According to optB88-vdW, an Ag substitutional on Zn in cubic zinc oxide [F-43m, no. 216] (1 of 16 replaced) (remark: doubtful: the moment doesn't fit the electron count, so bands are partly filled on this k-mesh) has a net spin magnetization integrated over the cell of 0.837 μ_B and a maximum local spin moment of 0.202 μ_B.
At the HSE12 level, the (100) surface of tetragonal scandium hafnium phosphide Sc2HfP2 [P4/mbm, no. 127] (t_film = 13.8 Å) (remark: doubtful: it includes the strain energy of another functional's geometry) shows a specific surface energy of 2.0 J/m2.
According to r2SCAN, triclinic gold bismuth sulfide Au5BiS4 [P-1, no. 2] has an a-axis lattice constant of 4.279 Å, a length of lattice vector b of 7.660 Å and a lattice constant c of 7.690 Å.
At the HSE06 level, a neutral Ta vacancy (site 2 of 3) in orthorhombic Ta-Mo compound Ta3Mo [Pmma, no. 51] (Mo-rich limit, 32-atom supercell) (remark: doubtful: it includes the strain energy of another functional's geometry) shows a formation energy of 3.4 eV.
At the HISS level, the (100) surface of BaPt2Ga2 [P4/nmm] (8.9 Å film) shows a computed band gap of 0.0 eV.
At the PBEsol level, the (001) surface of CaCu2In [Pmma] (7.2 Å film) shows a specific surface energy of 0.7 J/m2.
According to r2SCAN, monoclinic hafnium tungsten titanium silicide HfW2TiSi4 [Pm, no. 6] has an a-axis lattice constant of 4.878 Å, a length of lattice vector b of 4.016 Å and a lattice constant c of 6.132 Å.
According to MS-B86bl, a Si substitutional on Al in monoclinic La-Ni-Al compound LaNiAl [P21/c, no. 14] (1 of 8 replaced) (remark: doubtful: it includes the strain energy of another functional's geometry) has a ΔE_sub of -0.5 eV.
According to HSE06, the (110) surface of cubic Ti-Ru-Rh-In compound TiRuRhIn [F-43m, no. 216] (t_film = 8.8 Å) has a computed band gap of 0.0 eV.
At the LDA level, a thin film exposing the (11-20) face of titanium gallium nitride Ti2GaN (approximately 9 Å thick, indexed in the ordered unit cell, with Hf on the outermost Ti sites) shows a computed band gap of 0.0 eV.
According to MS2, HfZrTiS3Se3 [R3] (remark: doubtful: it includes the strain energy of another functional's geometry) has a heat of formation of -1.5 eV atom⁻¹.
According to MACE-MPA-0 (machine-learned potential), rhombohedral magnesium aluminum tin oxide MgAl2SnO6 [R3, no. 146] has a Voigt–Reuss–Hill shear modulus of 94.87 GPa, a polycrystalline Young's modulus (Hill) of 241.6 GPa, a second-order elastic constant C11 of 336.2 GPa, a second-order elastic constant C12 of 136.8 GPa, a second-order elastic constant C13 of 87.43 GPa and a second-order elastic constant C33 of 311.2 GPa.
According to SevenNet-l3i5+D3(BJ) (machine-learned potential), monoclinic SrSiAs2O8 [C2/m, no. 12] has a volume per atom of 13 A^3/atom.
According to HSE06, Ba3Fe2PbO9 [P-3m1] has a maximum local spin moment of 3.750 μ_B.
At the vdW-DF-cx level, an Al substitutional on B (site 5 of 5) in kurgantaite SrCaH2B5O10Cl (1 of 10 replaced) (remark: doubtful: it includes the strain energy of another functional's geometry) shows a ΔE_sub of 0.5 eV.
According to AM05, a neutral Cr self-interstitial in rhombohedral TlCrC2O6 [R-3, no. 148] (30 atoms per supercell, pure elements as reference) (remark: doubtful: it includes the strain energy of another functional's geometry) has a formation energy of 3.5 eV.
At the LDA level, the (110) surface of cubic Mg-Ta-Ru compound MgTaRu2 [Fm-3m, no. 225] (t_film = 6.6 Å) shows an E_vac − EF of 4.7 eV.
According to PBEsol, tetragonal Cr-Mn-Ni compound CrMn2Ni [P4/mmm, no. 123] (remark: doubtful) has a bulk elastic modulus of 176 GPa.
At the PET-OMAD-S (machine-learned potential) level, a neutral C interstitial in ScZr4In5 [P4/mmm] (40-atom cell, from the pure elements) shows a formation energy of -0.1 eV.
According to MACE-MPA-0 (machine-learned potential), the (010) surface of orthorhombic yttrium palladium germanide Y2PdGe [Amm2, no. 38] (t_film = 7.7 Å) has a specific surface energy of 1.1 J/m2.
At the HSE06 level, a thin film exposing the (10-11) face of strontium oxide (roughly 15 angstroms thick) shows an EA of 2.2 eV.
According to BEEF-vdW, a neutral Ca self-interstitial in orthorhombic Ca-In-Ga compound Ca5InGa2 [Fmmm, no. 69] (supercell of 32 atoms) has a near-Fermi-level density of states (DOS, window half-width ≈ 0.4 eV) of 0.752 states/eV per atom.
According to r2SCAN, the (010) surface of orthorhombic MgHg4SeTe4 [Imm2, no. 44] (t_film = 4.6 Å) has an E_vac − E_VBM of 5.3 eV.
According to r2SCAN, cubic Ca-La-Co compound CaLaCo4 [F-43m, no. 216] has a near-Fermi-level density of states (DOS, window half-width ≈ 0.4 eV) of 0.994 states/eV per atom, a degree of spin polarisation around EF of -69.04 % and a maximum local spin moment of 1.573 μ_B.
According to HSE06, the (10-11) surface of CsNa2Bi [P-3m1] (8.9 Å film) has a specific surface energy of 0.3 J/m2.
According to PBEsol+DMFT, tetragonal chromium palladium phosphide CrPd5P [P4/mmm, no. 123] has a highest long-lived on-site d-electron moment in the paramagnetic (PM) phase of 4.213 μ_B and a largest instantaneous d-shell magnetic moment of 4.323 μ_B.
At the HLE17 level, an isolated sheet of monoclinic Sb6S4Se2Te3 [Cm, no. 8] (1L) (remark: doubtful) shows an EA of 5.3 eV.
At the PET-OMat-S (machine-learned potential) level, S substituting for As (site 1 of 3) in SrPt4As6 [C2/c] (1 in 24) shows a ΔE_sub of 0.2 eV.
According to PBEsol, a thin film exposing the (001) face of Hf-Nb-Mo compound HfNb6Mo2 (approximately 9 Å thick, indexed in the ordered unit cell, with Ti on the outermost Nb sites) has an average nearest-neighbour interatomic distance of 2.662 Å, a geometric thickness (center to center of the outermost atoms) of 7.706 Å and a nearest-neighbour distance from a substitution site to the rest of the slab of 2.526 Å.
According to LDA, the (010) surface of monoclinic Sn2GeSi [P21/m, no. 11] (6.4 Å thick hydrogen-passivated film) has an E_vac − E_VBM of 4.8 eV.
In the lab, BaGe2As2 (P42mc) shows a = 7.786, c = 8.664 Å (single crystal, X-ray diffraction). According to r2SCAN, BaGe2As2 [P42mc] has an a-axis lattice constant of 7.860 Å and a lattice constant c of 8.707 Å.
At the rev-vdW-DF2 level, the (100) surface of tetragonal ScCo2BSi [I4mm, no. 107] (t_film = 7.2 Å) shows a near-Fermi-level density of states (DOS, window half-width ≈ 0.2 eV) of 0.652 states/eV per atom.